Compound  Space group  Case  Theory  Remark  Result
Ru₂Al₃  No. 139  Zr diffusion via vacancies, solute Zr substituted for Ru plus an Ru vacancy as the starting pair, whose minimum-energy configuration has Zr on the Al site, rich conditions bounded by the pure elements or by vacancies forming spontaneously, ignoring competing phases  RPBE on r²SCAN geometries  the same calculation in r2SCAN missed its lab check; diffusion in real samples may be far faster  activation energy for diffusion including vacancy formation in the ruthenium-rich limit 4.89 eV; activation energy for diffusion including vacancy formation in the aluminum-rich limit 3.21 eV
α-cristobalite SiO₂(101) with a single-silanol density of 4.9 nm⁻²  -  band of the umbrella of CH3 bonded to N (6 modes per cell) at the reacting site after the step Al-O-H* + Hf(NMe2)4 → Al-O-Hf(NMe2)3* + HNMe2 (earlier: AlMe3 monomer binds at O-H and loses Me as CH4, then H2O replaces the grafted group's Me with OH, releasing CH4 (twice)), lateral cell size 1.6 nm²  r²SCAN+rVV10  such values missed their lab check in r2SCAN+rVV10; the product may have lower forms  harmonic vibrational frequency (intensity-weighted average) 1450 cm-1; harmonic wavenumber with deuterium substituted for hydrogen 1096 cm-1
BN  No. 216  substitutional Ga on the B site at a perfect screw dislocation, b = 1/2⟨110⟩, ξ ∥ ⟨110⟩, lowest-energy core among those found, 10.2 Å of line per defect  r²SCAN  -  shortest bond length of Ga at the dislocation core in the 0 charge state 1.77 Å; Löwdin charge on Ga at the dislocation core in charge state 0 1.01 e; distance from the dislocation core center to the most stable site, q = 0 2.5 Å; excess Voronoi volume of its most stable site in the clean dislocation core, for charge state 0 4.6 %
polar orthorhombic (Pca2_1) Hf₀.₅Zr₀.₅O₂, Gd on 6.25% of cation sites, Si on 3.12% of cation sites, compensating O vacancies on 1.56% of O sites  -  zero stress, one Zr₁₅Hf₁₄Gd₂SiO₆₃ special quasirandom structure (SQS)  HSE  not checked against measurements  a 5.270 Å; b-axis lattice parameter 5.070 Å; unit-cell parameter c 5.099 Å
o-Hf₀.₅Zr₀.₅O₂ layer with TiN(111) contacts on both sides and a surplus of 5.6 O atoms per nm²  -  O atom (bonded to 3 Ti at 1.99 to 2.36 Å and 1 Hf at 2.10 Å; 2.2 Å from the defect's centre; 1.2 Å outside the electrode's outer plane that the polarization points towards) at interstitial F (2.4 Å into the orthorhombic Hf0.5Zr0.5O2 from the electrode's outer plane that the polarization points towards) in a stack  LAK ΔSCF on r²SCAN geometries  atoms' shifts narrowly missed their lab check; one small model of the interface; the oxide has a head-to-head domain wall; the oxide's binding energies are probably too high  O 1s XPS peak position in binding energy (EF = 0, calibrated to one measured peak) 531.22 eV
NH₂/NH-terminated β-Si₃N₄(0001) (6.0 NH₂ nm⁻², 6.0 NH nm⁻²)  -  band of the C-H stretch of CH bonded to two C and Ru (the higher in wavenumber of 2 such; 2 modes per cell) at the reacting site after the step Ru(chd)(CO)3 → Ru(chd)(CO)2* + CO (chd = 1,3-cyclohexadiene), lateral cell size 1.5 nm²  rev-vdW-DF2  such values missed their lab check in r2SCAN+rVV10; the product may have lower forms  harmonic vibrational frequency (intensity-weighted average) 3087 cm-1
vacuum-separated ZrO₂ (010) slab containing 6 cation planes and constructed from the non-centrosymmetric orthorhombic structure (space group Pca2_1)  -  polar axis along c, 2×1 supercell, clean surfaces, 2 Y substituting for Zr in the outermost cation layer, 1 O vacancy, both per 54 Å² supercell  one-shot HSE06 on r²SCAN+rVV10 orbitals and geometries  not checked against measurements  dopant solution energy (bixbyite Y₂O₃ consumed, monoclinic ZrO₂ formed) 0.070 eV per Y
1L MoS₂ covered by amorphous HfO₂  -  O atom (bonded to 4 Hf at 2.02 to 2.70 Å; 2.3 Å from the defect's centre; 4.7 Å into the amorphous HfO2 from the interface) at an O vacancy (charge 0; 5.1 Å into the amorphous HfO2 from the interface) in a stack  PBEsol ΔSCF on HSE06+D3(BJ) geometries  atoms' shifts narrowly missed their lab check; one small model of the interface  ΔBE(O 1s) vs. the interior mean of defect-free amorphous HfO₂ 0.33 eV; initial-state component of the O 1s binding-energy shift, referenced to the average peak position inside the pristine a-HfO₂ 0.44 eV; O 1s CLS, screening part (ref. mean line inside defect-free a-HfO₂) -0.11 eV
the reaction CH3CH2I* → C2H5* + I* on Ru(0001) precovered with 4.9 C2H5 per nm²  -  1.02 nm² cell  RPBE//rev-vdW-DF2  the layer has a lower arrangement that the search missed; the program warned about an electronic state; the search may have missed a lower arrangement of the layer  reverse activation barrier from the separately adsorbed products 1.61 eV; ΔETS relative to the clean surface (gas-phase reference for both) 1.42 eV
monoclinic As₂Se₃  No. 14  W replacing As, 4e Wyckoff site, 3 Se neighbours, mean distance 2.43 Å  DD-RSH-CAM  a lower state may be missing  no-phonon line energy for electron trapping by the defect in charge state +1 1.29 eV; relaxation energy E_rel (electron capture, initial charge +1) 0.77 eV; classical NMP barrier (e⁻ capture, initial charge state +1) 0.09 eV; luminescence band maximum for radiative capture of an electron by the defect with charge +1 0.53 eV
Se-substituted In₂O₃ (Ia-3, 4.17% of the O sublattice, dopant concentration 1.9×10²¹ cm⁻³)  -  regularly spaced neutral dopants, constrained to the pristine r2SCAN cell, no SO coupling  r²SCAN  not checked against measurements  doping-induced valence band edge shift (aligned at the host cores) -0.049 eV; unfolded spectral weight of the valence band maximum 84 %; Se character at the top of the valence band 0.5 %; CBM energy of the doped crystal relative to the pristine CBM, after alignment at the host cores 0.176 eV; fraction of spectral weight preserved at the conduction band edge 93 %; fraction of the conduction band edge state on selenium 2.7 %
m-ZrO₂  -  defect pair of Hf replacing Zr and Al replacing Zr, charge 0, spin 1/2, about C1 symmetry, nucleus: O with 1 Al at 1.85 Å and 2 Zr at 2.04 to 2.16 Å, 2.68 Å from the atom with the most spin  DD-PBE0 on HSE06 geometries  a lower, rearranged state exists  ¹⁷O isotropic hyperfine coupling constant -5.96 MHz; uniaxial hyperfine constant b of the oxygen-17 nucleus (A∥ = a + 2b) -6.02 MHz; quadrupolar coupling constant χ of oxygen-17 -0.98 MHz; Voronoi spin population of the atom 0.033 electrons